Calculated properties

compound & space group & system & functional & remark & average electron effective mass [m_e] & experiment \\
\hline
Se4 Sn1 Ti1 & P222₁ & 2 + 2 superlattice & DFT (PBE) & - & 0.42 & - \\
WTeO6 & R32 & 2 + 2 superlattice & DFT (r2SCAN) & - & 0.51 & - \\
S3 Sn1 Te1 Zr1 & P2 & 2 + 2 superlattice & GLLB-SC & - & 0.66 & - \\
ordered W₀.₅Mo₀.₅SeS & P6̄m2 & 2 + 2 superlattice & GFN1-xTB (tight binding) & doubtful: it relaxed to a cell whose proportions differ from the given one's by over 8% & 0.83 & - \\
Mg3 S1 Se5 Zn3 & Cm & 2 + 2 superlattice & DFT (LDA) & - & 0.14 & - \\
Al2 In1 N3 & Imm2 & - & DFT (PBEsol) & - & 0.22 & - \\
Ag1 Cl2 Na1 & P4/mmm & 1 + 1 superlattice & BLYP & - & 0.32 & - \\
B1 Ga1 In2 P4 & P4̄m2 & 1 + 1 superlattice & MS2 & doubtful & 0.26 & - \\
ordered AlAs₀.₅P₀.₅ & P3m1 & 1 + 1 superlattice & DFT (r2SCAN) & - & 0.32 & - \\
InI & Cmcm & - & DFT (PBE) & - & 0.19 & - \\
ordered Ba₀.₅Sr₀.₅TiO₃ & Pmma & 2 + 2 superlattice & revPBE & - & 0.57 & - \\
cubic BaTiO₃ & - & - & GLLB-SC & - & 0.77 & BaTiO3 (P4mm): electron mass 6.5 m_e (n-type) \\